Within r²SCAN-L, rhombohedral HfNbV2C4 (R3m) (remark: doubtful: it includes the strain energy of another functional's geometry) is found to have a formation energy of -0.7 eV/atom.

TaSeTe (P3m1) was studied in HSE06+D3(BJ) (remark: doubtful: it includes the strain energy of another functional's geometry), where its formation energy equals -0.6 eV/atom.

trigonal SrAl2H2 (P-3m1) was studied in PET-MAD-S 1.6 (machine-learned potential), where its formation energy equals -0.4 eV/atom.

Within WC, rhombohedral LaLuO3 (R-3) is found to have a formation energy of -3.6 eV/atom.

Y3LuZn4P4O4 (Pm) was studied in r2SCAN meta-GGA, where its formation energy equals -2.1 eV/atom.

tetragonal Cs2IrCl4Br2 (I4/mmm) was studied in SCAN+rVV10 (remark: doubtful: it includes the strain energy of another functional's geometry), where its formation energy equals -1.4 eV/atom.

tetragonal Sc2Pd2Pb (P4/mbm) was studied in PET-OMat-S (machine-learned potential), where its formation energy equals -0.8 eV/atom.

Cd5S3Te2 (R3m) was studied in DFT (PBEsol), where its formation energy equals -0.5 eV/atom.

Within rVV10, a nanosheet of monoclinic HfTa2TiSe8 (Cm) (1L) is found to have a formation energy of -0.8 eV/atom.

Within HSE06 hybrid DFT, tetragonal Nb4N5 (I4/m) (remark: doubtful: it includes the strain energy of another functional's geometry) is found to have a formation energy of -1.1 eV/atom.

tetragonal LaAu2In2 (I4/mmm) was studied in vdW-DF2 (remark: doubtful: it includes the strain energy of another functional's geometry), where its formation energy equals -0.4 eV/atom.

tetragonal PbSnO3 (I4/mcm) was studied in DFT (PBEsol), where its formation energy equals -1.5 eV/atom.

monoclinic In3BiSSeTe4 (Cm) was studied in r2SCAN meta-GGA (remark: doubtful: it includes the strain energy of another functional's geometry), where its formation energy equals -0.4 eV/atom.

FeOs2RuAl8 (Pm) was studied in PET-OMat-S (machine-learned potential), where its formation energy equals -0.5 eV/atom.

orthorhombic NbMoS2Se2 (Imm2) was studied in DFT-LDA (remark: doubtful: it includes the strain energy of another functional's geometry), where its formation energy equals -1.0 eV/atom.

Within PET-OMAD-S+D3(BJ) (machine-learned potential), tetragonal Sb2H8IBr (P4mm) is found to have a formation energy of 0.0 eV/atom.

Within DFT (PBEsol), triclinic K2In2I5Br (P1) is found to have a formation energy of -1.1 eV/atom.

Within WC, trigonal KAgZrF6 (P312) (remark: doubtful: it includes the strain energy of another functional's geometry) is found to have a formation energy of -3.0 eV/atom.

Within vdW-DF2, Ti2Rh4Ni2B (I4/mmm) (remark: doubtful: it includes the strain energy of another functional's geometry) is found to have a formation energy of -0.5 eV/atom.

Within rev-vdW-DF2, trigonal Ag5Al (P-3m1) (remark: doubtful: it includes the strain energy of another functional's geometry) is found to have a formation energy of 0.0 eV/atom.

Within rMS-RPBEl, trigonal SnGeTe3 (P-31m) (remark: doubtful: it includes the strain energy of another functional's geometry) is found to have a formation energy of -0.1 eV/atom.

Within r2SCAN meta-GGA, rhombohedral Mo6Ni7 (R-3m) is found to have a formation energy of 0.0 eV/atom.

Hf3Ru2Pd (P4/mmm) was studied in HSE06 hybrid DFT (remark: doubtful: it includes the strain energy of another functional's geometry), where its formation energy equals -0.9 eV/atom.

orthorhombic Ta2Cr3Mn (Cmmm) was studied in mBEEF (remark: doubtful: it includes the strain energy of another functional's geometry), where its formation energy equals 0.2 eV/atom.